## Pb4SbAsBr2 [I-4m2], +3% biaxial strain in the (001) plane
HSE06 results
remark: doubtful: the gap is so narrow that the bands may be crossed or inverted
computed smallest direct gap: 0.336 eV

## Se2 Sn2 Te3 Zn3 [C2/m]
PBEsol results
average nearest-neighbor distance at the 6-coordinate Zn site: 2.815 Å

## InAlN2 [P-3m1]
r2SCAN results
hole eff. mass (directional harmonic avg.): 0.960 mₑ

## Sc4 Se1 Zr1 [C2/c]
PBEsol results
volume per atom: 23.1 Å^3/atom

## In2Ga3P4As [Cm], -2% uniaxial strain along [100]
HSE06 results
computed smallest direct gap: 1.772 eV
strain energy: 4.067 meV atom⁻¹
uniaxial stress σ (positive in tension): -2.745 GPa

## B1 Pd2 [Pnnm], -2.4% uniaxial deformation along [010]
PBEsol results
computed band gap: 0.00 eV

## Li3 Sc4 Zn1 [P4/mmm]
PBEsol results
enthalpy of formation: 0.07 eV atom⁻¹

## Hf2 Rh3 Y2 [R-3m]
SevenNet-0 (machine-learned potential) results
enthalpy of formation: -0.74 eV atom⁻¹

## Al2 Co2 Fe1 Hf1 Ir2 [P-4m2]
MACE-MPA-0 (machine-learned potential) results
enthalpy of formation: -0.59 eV atom⁻¹

## Mo3 Ta1 [Immm]
HSE03 results
volume per atom: 16.0 Å^3/atom

## Re3MoS4Te4 [R3m]
HSE06 results
remark: doubtful: it includes the strain energy of another functional's geometry
enthalpy of formation: -0.51 eV atom⁻¹

## C2 Nb1 Si1 [R3m], keeping the TiSiC<sub>2</sub> lattice
HSE06 results
DOS within ~0.2 eV of E<sub>F</sub>: 0.302 states/eV per atom
⟨v<sub>F</sub>⟩: 4.659 10⁵ m/s

## AsOF [Cc], at 8 GPa
HSE06+D3 results
longest F bond length in the first coordination shell: 1.799 Å
change in cell volume: -26.03 %

## Mo1 N5 W4 [P-6m2]
revTPSS results
DOS within ~0.2 eV of E<sub>F</sub>: 0.530 states/eV per atom

## C6Cl2N2S4 [P21/c]
r2SCAN+D3(BJ) results
CBM effective mass: 1.49 mₑ

## Be1 Mg1 S6 Zn4 [Cm], -2% uniaxial deformation along [100]
PBEsol results
CBM effective mass: 0.22 mₑ

## Pb1 S4 Sn2 Zn1 [P2/m]
PET-OMat-S (machine-learned potential) results
bulk modulus K: 54 GPa

## antimony(III) telluride, 2D sheet
PBE0@PBE results
ionization energy: 5.41 eV

## Mo14 Nb1 Ta1 [Cmmm]
MACE-MPA-0 (machine-learned potential) results
Hill shear modulus: 108.5 GPa
aggregate Young's modulus Y (VRH): 291.0 GPa
Poisson's ratio (Voigt–Reuss–Hill average): 0.341
polycrystalline longitudinal elastic wave velocity v<sub>l</sub>: 6.546 km s⁻¹
S-wave velocity of the polycrystalline material: 3.216 km s⁻¹
Θ<sub>D</sub> (elastic): 426.7 K

## Ge1 Mg2 Pb1 Sr1 [I4mm]
r2SCAN results
volume per atom: 26.4 Å^3/atom

## LaGaSe2 [Cm]
optB88-vdW results
hole eff. mass (directional harmonic avg.): 0.295 mₑ

## Cr1 Ge1 V6 [Pm-3], 3 GPa
r2SCAN-L results
DOS within ~0.2 eV of E<sub>F</sub>: 0.828 states/eV per atom

## Cr1 Pd3 [I4/mmm], -1.6% (001) biaxial strain
WC results
net magnetization: 0.66 μB/atom

## scandium thiophosphate [P-1], -2.25% (001) biaxial strain
r2SCAN+D3(BJ) results
a: 6.048 Å
unit-cell parameter b: 6.288 Å
c-axis length: 6.751 Å
crystallographic density D<sub>x</sub>: 2.674 g/cm³
average nearest-neighbor distance ⟨d<sub>NN</sub>⟩: 2.112 Å
d<sub>min</sub>(P–first shell): 1.989 Å

## AlB2-type VB2 [P6/mmm], on the lattice of MnB2
HSE06 results
DOS within ~0.4 eV of E<sub>F</sub>: 0.257 states/eV per atom

## S1 Se3 Sn4 [C2/m], -2.4% uniaxial deformation along [001]
LDA results
strain energy: 2.835 meV atom⁻¹
uniaxial stress σ (positive in tension): -1.439 GPa

## Al4 La1 Os1 [Pmma], +1.2% (010) biaxial strain
MACE-MPA-0 (machine-learned potential) results
volume per atom: 19.5 Å^3/atom

## Cu2InGaO4 [P-6m2]
LDA results
CBM effective mass: 0.54 mₑ

## Al5 Pd3 Ru3 Sn1 [Cmm2], +0.5% (001) biaxial strain
PBEsol+DMFT results
computed band gap: 0.00 eV

## hafnium disilicide [P6<sub>2</sub>22]
LDA results
DOS within ~0.2 eV of E<sub>F</sub>: 0.341 states/eV per atom

## Re1 S3 Se3 Ti2 [Cm]
rVV10 results
volume per atom: 20.4 Å^3/atom

## Sn1 V2 [I4/mmm], +1.5% (001) biaxial strain
PBEsol+DMFT results
computed band gap: 0.00 eV